First-principles data

With PBEsol on HSE06 geometries, we obtain for interstitial H (charge -1; 5.4 Å into the amorphous Al2O3 from the interface; nearest its centre are H at 0.0 Å, Al at 1.6 Å and Al at 1.9 Å) in a stack of bilayer of a-Al2O3 on top of a-SiO2 (remark: atoms' shifts narrowly missed their lab check; one small model of the interface; includes a wider rearrangement of the stack; atoms move off their sites) a defect-induced initial-state Al 2p CLS of a single atom at 1.6 Å from the centre of the defect of -1.03 eV, a defect-induced initial-state Al 2p CLS of a single atom at 1.9 Å from the centre of the defect of -0.83 eV, a defect-induced initial-state O 1s CLS of a single atom at 2.4 Å from the centre of the defect of -0.81 eV, a defect-induced initial-state O 1s CLS of a single atom at 2.5 Å from the centre of the defect of -1.28 eV, a defect-induced initial-state O 1s CLS of a single atom at 2.6 Å from the centre of the defect of -0.34 eV and a defect-induced initial-state O 1s CLS of a single atom at 2.7 Å from the centre of the defect of -0.72 eV.